First-principles data

With PBE, we obtain for BiPdSe (P213) an energy of formation of -0.37 eV/atom.

With r2SCAN, we obtain for Cu2ReO3(CN)3 (R3) a density of 3.45 g/cm³, an energy above competing phases of 385 meV/atom and a cohesive energy of 5.30 eV/atom.